{"formula": "yttrium scandate (10-11) surface", "sg": "R-3, rhombohedral", "case": "4.5 Å film", "xc": "HSE03+SOC", "E_vac − E_CBM [eV]": 1.2}
{"formula": "Ta2MoAlN2", "sg": "P21/m, monoclinic", "case": "W_Ta (site 1 of 2), 1 in 8", "xc": "PBEsol", "ΔE_sub [eV]": 1.9}
{"formula": "Nb2O3", "sg": "R-3", "case": "(0001) surface, 9.6 Å film", "xc": "N12-SX", "calculated band gap Eg [eV]": 1.0}
{"formula": "Ra2CaWO6", "sg": "Fm-3m", "xc": "PET-MAD-S 1.6 (machine-learned potential)", "remark": "without LO-TO splitting", "highest Γ-point phonon frequency [cm-1]": 705}
{"formula": "Ta4CoSi", "sg": "P4/mcc, tetragonal", "xc": "PBEsol", "volume [Å3/atom]": 16}
{"formula": "CaTlI3", "case": "Cd_Tl in a sheet, 1 in 6", "xc": "HSE06", "remark": "doubtful", "E_vac − E_CBM [eV]": 3.7}
{"formula": "TiTa2NbC4 (110) surface", "sg": "P4/mmm, tetragonal", "case": "6.6 Å film", "xc": "PET-OMat-S (machine-learned potential)", "surface formation energy [J m-2]": 1.3}
{"formula": "Ba3SrTa2O9", "sg": "P-3m1, trigonal", "case": "Re_Ta, 1 in 4", "xc": "PBEsol", "calculated largest gap near EF [eV]": 1.892, "calculated HOMO-LUMO energy gap ΔEHL [eV]": 0.000}
{"formula": "Pt8Pd", "case": "(110) film, about 12 Å thick ({100} on the underlying cubic axes)", "xc": "HSE06", "calculated band gap Eg [eV]": 0.0}
{"formula": "In6GaP3As4", "sg": "R3m, rhombohedral", "case": "Ge_In (site 3 of 6), 5.56% Ge", "xc": "PBEsol", "remark": "doubtful", "cell spin magnetic moment [μB]": 0.360, "maximum local spin moment [μB]": 0.048}
{"formula": "Ti3Mo2Si3C8", "sg": "P3m1, trigonal", "case": "Al_Si (site 1 of 3), 8.33% Al", "xc": "r²SCAN", "electronic DOS in a window of about ±0.4 eV centered on the Fermi energy [states/eV per atom]": 0.326}
{"formula": "PbBi2S4", "sg": "R-3m, rhombohedral", "xc": "rVV10", "remark": "without LO-TO splitting", "highest Γ-point phonon frequency [cm-1]": 243}
{"formula": "Pt2NiZn (100) surface", "sg": "I4/mmm, tetragonal", "case": "5.8 Å film", "xc": "TM", "magnetic moment [Bohr magnetons per atom]": 0.3}
{"formula": "Mg2ZrO4", "sg": "Fd-3m, cubic", "case": "neutral V_O, 28-atom cell, from the pure elements", "xc": "LDA", "remark": "doubtful: it includes the strain energy of another functional's geometry", "formation energy E_f [eV]": 7.2}
{"formula": "Sr2MnO3Cl", "sg": "P4/nmm", "case": "(100) surface, 3.9 Å film", "xc": "HISS", "remark": "doubtful: this k-mesh is coarse for a metal", "E_vac − E_CBM [eV]": 3.4}
{"formula": "MgCd5S6", "sg": "P3m1, trigonal", "case": "neutral V_Cd (site 5 of 5), 48-atom cell, from the pure elements", "xc": "SevenNet-l3i5 (machine-learned potential)", "formation energy E_f [eV]": 3.2}
{"formula": "Sr2LuWO6", "sg": "C2/m", "xc": "r2SCAN+D3(BJ)", "electronic DOS in a window of about ±0.4 eV centered on the Fermi energy [states/eV per atom]": 0.370}
{"formula": "MgAgZn2 (100) surface", "sg": "I-4m2, tetragonal", "case": "6.1 Å film", "xc": "LDA", "remark": "doubtful: the cell's symmetry or starting geometry may have kept it from a lower structure", "vacuum work function [eV]": 4.2}
{"formula": "YIrO4", "sg": "P21/c, monoclinic", "case": "S_O (site 1 of 4), 1 in 32", "xc": "r²SCAN", "cell parameter a [angstrom]": 7.639, "cell parameter along the b axis [angstrom]": 5.366, "c-axis lattice parameter [angstrom]": 7.334, "mean distance between the dopant and its 3 nearest neighbours [angstrom]": 2.549, "relative change in volume per atom [%]": 2.193}
{"formula": "HfZr2Pd4As4", "sg": "P1, triclinic", "xc": "PBEsol", "electronic DOS in a window of about ±0.4 eV centered on the Fermi energy [states/eV per atom]": 0.254}
{"formula": "Ru2Rh3Pt4 (001) surface", "sg": "C2/m, monoclinic", "case": "11.6 Å film", "xc": "HISS", "calculated band gap Eg [eV]": 0.0}
{"formula": "InAlAsSb", "sg": "P3m1", "case": "neutral Al-on-Sb antisite, 36-atom cell", "xc": "BEEF-vdW", "remark": "doubtful", "cell spin magnetic moment [μB]": 0.253, "maximum local spin moment [μB]": 0.019}
{"formula": "Sn5Ge8Si", "sg": "Cm, monoclinic", "xc": "AM05", "electronic DOS in a window of about ±0.4 eV centered on the Fermi energy [states/eV per atom]": 0.087}
{"formula": "Pt2Ni3B2", "sg": "C2/m", "xc": "OFR2", "electronic DOS in a window of about ±0.2 eV centered on the Fermi energy [states/eV per atom]": 0.482}